Cs2IBr3F2 (space group I4mm) was studied in PBEsol+D3(BJ) (remark: doubtful: it includes the strain energy of another functional's geometry), where its ΔEf equals -1.63 eV per atom.

A neutral gallium-on-arsenic antisite defect (GaAs) (next to 4 Ga) in As3 B1 Ga3 N1 (space group P1) (32-site supercell) was studied in DFT (PBEsol), where its N(E) within ~0.4 eV of EF equals 0.147 states/eV per atom.

Ir2 P2 Y1 (100) (space group P4/nmm) (6.1 Å slab) was studied in DFT (PBEsol), where its N(E) within ~0.2 eV of EF equals 0.577 states/eV per atom.

Within PET-OMat-S (machine-learned potential), Ga3 Mn1 Y2 (space group P63/mmc) is found to have a bulk elastic modulus of 69 GPa.

Al5 Ru6 Ti1 (010) (space group Cmmm) (6.3 Å slab) was studied in HISS, where its N(E) within ~0.2 eV of EF equals 0.329 states/eV per atom.

An arsenic-for-selenium substitution (AsSe) (site 2 of 2) in S1 Se2 (space group P21) (1-in-24 replacement) was studied in HSE06+D3(BJ), where its calculated HOMO-LUMO gap equals 1.244 eV, its total magnetization of the cell equals 1 μ_B and its maximum spin magnetic moment on a single atom equals 0.352 μ_B.

Within DFT (r2SCAN), B20 PtAl (001) (space group P213) (9.7 Å slab) is found to have a work function Φ of 4.55 eV.

The (100) surface of PbSn4S5 (space group I4) (9.1 Å film) was studied in HISS, where its calculated lowest direct bandgap equals 1.923 eV.

In2 Sc3 Te6 (space group C2/m) was studied in PET-OMat-S (machine-learned potential), where its Hill shear modulus equals 17.82 GPa, its E_Hill equals 44.29 GPa, its ν (Hill average) equals 0.242, its longitudinal sound velocity vl (polycrystalline) equals 3.140 km s⁻¹, its transverse sound velocity vt of the polycrystalline aggregate equals 1.831 km s⁻¹ and its θD from elastic constants equals 190.3 K.

Within DFT (r2SCAN), Fe1 Hf1 Mg1 Sc1 (110) (space group P4mm) (4.3 Å slab) is found to have a surface energy per unit area of 1.40 J/m2.

A neutral vacant aluminum site (VAl) (site 3 of 3) in Al5 In1 (space group P4/mmm) (54-atom cell, In-rich growth conditions) was studied in DFT (PBEsol), where its energy of formation equals 0.42 eV.

Within hybrid DFT (HSE06), a gallium-for-germanium substitution (GaGe) in filled skutterudite SrPt4Ge12 (1-in-24 replacement) (remark: doubtful: this method may have relaxed the cell to another structure than the given one) is found to have a N(E) within ~0.4 eV of EF of 0.397 states/eV per atom.

Within rev-vdW-DF2, Se3S (space group P1) is found to have a calculated density of 4.079 g cm⁻³, an average nearest-neighbour interatomic distance of 2.223 Å, a mean interatomic distance between selenium and its 2 nearest neighbouring atoms of 2.361 Å and a mean interatomic distance between sulfur and its 2 nearest neighbouring atoms of 2.266 Å.

Cu1 Ir1 S2 (11-20) (space group R-3m) (10.7 Å slab) was studied in DFT (PBEsol), where its electron affinity χ equals 4.98 eV.

Within HISS, Au7 Ga2 Zn2 (010) (space group Imm2) (6.2 Å slab) (remark: doubtful: the k-mesh, or the interpolation on it, may be too coarse) is found to have a work function Φ of 4.56 eV.

Within DFT (r2SCAN), a tellurium-for-arsenic substitution (TeAs) in a sheet of As1 Ge1 Se1 (1-in-12 replacement) (remark: doubtful) is found to have an energy of substitution of 0.86 eV.